{"formula": "V2CO", "sg": "R3m, #160", "xc": "DFT-PBEsol", "lowest zone-centre optic mode frequency (negative when imaginary) [cm-1]": 240.5, "phonon contribution to the basal-plane electrical resistivity at 300 K [μΩ·cm]": 44.69, "300 K lattice-scattering resistivity along c [μΩ·cm]": 79.09, "electron-phonon coupling parameter": 1.183, "conduction-electron mean free path at 300 K [nm]": 1.569}
{"formula": "Al2Se2Te", "sg": "I4_1md, #109", "case": "-4.5% uniaxial deformation along [100], cell otherwise fixed", "xc": "DFT-HSE06", "calculated band gap [eV]": 3.1}
{"formula": "InAg5O4", "sg": "P2/m, #10", "xc": "DFT-r2SCAN", "formation energy from the elements [eV per atom]": -0.5}
{"formula": "AuLaPbSeTe2", "sg": "Cmcm, #63", "case": "using the PbLaAgSeTe2 cell parameters", "xc": "DFT-r2SCAN", "remark": "without LO-TO splitting", "highest-frequency Γ mode without LO–TO splitting [cm-1]": 147}